First-principles data

Crystal  Symmetry  Case  Method  Remark  Result
bixbyite indium sesquioxide  #206  titanium replacing indium complexed with an indium vacancy, charge -1, spin 1/2, on the In site with 6 O at a mean 2.18 Å and the In site with 6 O at a mean 2.19 Å, about C1 symmetry, nucleus: In with 6 O at 2.16 to 2.20 Å, 2.2 Å from the atom with the most spin  PBEsol on HSE06 geometries  this charge is never the stable one; the isotropic part lacks core polarization  Fermi contact hyperfine parameter a of ¹¹⁵In -147 MHz; b(¹¹⁵In) (A∥ = a + 2b) -0.83 MHz
amorphous In-Ga-O with In:Ga = 3:1  -  O atom (bonded to 4 In; 3.11 Å from the defect) at an O vacancy holding one H (charge +1; as H on metal; the missing O was bonded to 4 In; nearest metals In at 2.1 Å, In at 2.2 Å, In at 2.3 Å, In at 3.0 Å and Ga at 3.3 Å)  HSE06 on r2SCAN geometries  such values missed their lab check; a learned potential made the glass  ¹⁷O quadrupole coupling constant (C_Q) 1.84 MHz
YCuAl intermetallic  #189  relaxed using the r2SCAN functional  LAK + Boltzmann transport with a constant relaxation time  the same calculation in r2SCAN missed its lab check on Hall coefficients for a constant mean free path  normal Hall coefficient at 295 K (low field along a, negative for n-type conduction) 1.74 ×10⁻¹⁰ m³/C; ordinary part of the weak-field Hall coefficient at 295 K for H//c (RH < 0 if electron-like) 5.28 ×10⁻¹⁰ m³/C; 295 K ordinary Hall coeff. (low field, avg. over directions, − for electrons, + for holes) 2.92 ×10⁻¹⁰ m³/C
interstitially incorporated Ru in amorphous MgSiO3  -  charge state q = -1, electron chemical potential at midgap, average over the cells' most stable sites  HSE06 on r2SCAN geometries  not checked against measurements; a learned potential made the glass  E_sol vs. isolated Ru atom -0.52 eV
reaction Ru(tmm)(CO)3(g) + 4 SiHCl3(g) → RuSi(s) + 3 SiCl4(g) + 2 C2H2(g) + 3 CO(g) + 3 H2(g)  -  tmm: trimethylenemethane  rev-vdW-DF2  this method missed its lab check, putting depositions too far uphill  electronic contribution to the reaction energy 5.81 eV; Gibbs free energy of reaction at 200 °C and 1 bar partial pressure of each gas 1.45 eV; Gibbs free energy of reaction at 300 °C and 1 bar partial pressure of each gas 0.66 eV; Gibbs free energy of reaction at 400 °C and 1 bar partial pressure of each gas -0.12 eV
Lu substituting for Ga at the 180° domain wall on (21-30) in wurtzite GaN  -  an IDB* broken by a kink at every 2.5 cells, which steps forward by shifting these kinks along, carrying one defect of charge 0 on every 87 Å² of wall  r2SCAN on r2SCAN+rVV10 geometries  not checked against measurements  energy barrier for the domain wall to step through the defect in the easier direction 0.894 eV; barrier to the wall stepping through the defect in the less favourable direction 0.905 eV; highest overall energy barrier for domain-wall motion past the defect in the easier direction 1.226 eV; maximum cumulative energy rise as the domain wall passes the defect, harder direction 1.290 eV; energy barrier for moving the defect-free domain wall over the same wall area 1.135 eV
substitutional As on one Si site 2.5 Å below the Si-terminated (112) surface of tetragonal MoSi2  -  -  BEEF-vdW on rescaled rev-vdW-DF2 geometries  the same calculation in rev-vdW-DF2 missed its lab check on pure metals  E_form(As_Si) with respect to AsH3(g) − 3/2 H2(g) and solid Si 0.11 eV; E_segr from a like site at 4.4 Å depth to this site (negative if exothermic) 0.10 eV
the reaction Ir(C2H4)2(Cp)* + H* → Ir(C2H4)2* + CpH* on Al/Ir-terminated IrAl(110)  -  -  harmonic transition-state theory on r2SCAN+rVV10//rev-vdW-DF2  the same calculation in rev-vdW-DF2 missed its lab check on barriers; DFT didn't follow the whole path  log10 of the forward rate constant in s⁻¹ at 200 °C, per site at unit coverages -0.3; log10 of the forward rate constant in s⁻¹ at 300 °C, per site at unit coverages 1.5; log10 of the forward rate constant in s⁻¹ at 400 °C, per site at unit coverages 2.8; log10 of the reverse rate constant in s⁻¹ at 300 °C, per site at unit coverages -17.0
Ge(100)-(2×1) surface made up of H–Ge–Ge–OH dimers with all OH groups on one side of the row  -  band of the Ge-O stretch of OH bonded to Ge (3 modes per cell) at the reacting site before the step O-H* + SiMe3(NMe2) → O-SiMe3* + HNMe2, supercell cross-section 1.3 nm²  r2SCAN+rVV10  -  lowest harmonic normal-mode frequency within the band 641 1/cm; highest harmonic frequency in the band 654 1/cm
amorphous In-Ga-Zn-O (In:Ga:Zn = 3:1:1)  -  In atom (neighbours O at 2.07, 2.08, 2.12, 2.13 and 2.27 Å; nearest metal In at 3.21 Å), non-defective cell, melt-quench realization 2  r2SCAN ΔSCF  not checked against measurements; a learned potential made the glass  EB(In 3d) − ⟨EB(In 3d, defect-free film)⟩ -0.15 eV
hydroxyl-terminated α-Al2O3(0001), 15.3 bridging OH per nm²  -  reaction O-AlMe(OiPr)* + H2O → O-Al(OH)(OiPr)* + CH4 (co-reactant's ligand exchange; following O-H* + AlMe2(OiPr) → O-AlMe(OiPr)* + CH4; the grafted Al is bonded to one O and one OH of the surface), periodic surface cell, 1.37 nm²  ωB97M-V//r2SCAN+rVV10  r2SCAN+rVV10 missed its lab check on barriers  forward reaction barrier from the adsorbed state 0.85 eV; transition-state energy relative to the separated reactants 0.07 eV; reverse activation barrier measured from the adsorbed final state 1.81 eV
IGZO  #10  hafnium replacing indium complexed with lithium replacing zinc, Ga/Zn row ordering, q = 0, In site with 6 In–O bonds of 2.17–2.23 Å  r2SCAN meta-GGA  such values missed their lab check  initial-state O 1s BE shift vs. pristine bulk (one atom, 3.2 Å from defect center) -0.13 eV; initial-state O 1s BE shift vs. pristine bulk (one atom, 3.6 Å from defect center) -0.07 eV; initial-state O 1s BE shift vs. pristine bulk (one atom, 3.8 Å from defect center) -0.07 eV; initial-state O 1s BE shift vs. pristine bulk (one atom, 4.2 Å from defect center) 0.45 eV; initial-state O 1s BE shift vs. pristine bulk (one atom, 4.3 Å from defect center) 0.42 eV; initial-state O 1s BE shift vs. pristine bulk (one atom, 5.9 Å from defect center) 0.24 eV
gas-phase dissociation ZnMe(OCH2CF3)⁺ → Zn(OCH2CF3)⁺ (rearranged) + CH3  -  -  ωB97M-V//ωB97X-D3(BJ)  not checked against measurements  energy change on dissociation at 0 K 1.92 eV
reaction of adsorbed H2 with adsorbed F to form adsorbed HF and adsorbed H on molybdenum (111)  -  -  r2SCAN+rVV10//rev-vdW-DF2  not checked against measurements  ΔEr (each adsorbed species calculated separately) 0.54 eV
H2O2-induced Zr–N bond breaking without O–O dissociation at an oxidized zirconium nitride surface in water (cluster model: ZrF3-NHZr(OH)3)  -  with 3 extra explicit water molecules and 1 M etchant, route where the new group first attaches to the metal  ωB97M-V/SMD//B3LYP-D4  this method missed its lab check; includes the metal's uptake of water; the metal may hold too few waters; forms with a further bridge, which can be much lower, were left out  ΔGRC relative to isolated reactants (T = 25 °C) -156.9 kJ/mol; ΔG of TS1 for Zr-O bond formation at 25 °C with respect to the separate reactants -127.2 kJ/mol; Gibbs free energy at 25 °C of intermediate Int1 (after the metal binds a new ligand other than water, before bond cleavage) referenced to the infinitely separated reactants -144.2 kJ/mol; second-intermediate free energy referenced to the free reactants (bond not yet broken, entering group other than water bonded to the metal, 25 °C) -168.0 kJ/mol; Gibbs energy of the third transition state relative to the separated reactants (Zr-O forms and Zr-N breaks, 25 °C) -115.1 kJ/mol; ΔG(separated reactants → product complex) at 25 °C -199.5 kJ/mol
the gas-phase dissociation InCl3(OH2) → InCl2(OH2) + Cl  -  -  r2SCAN-D4//ωB97X-D3(BJ)  not checked against measurements  dissociation energy at 0 K 3.77 eV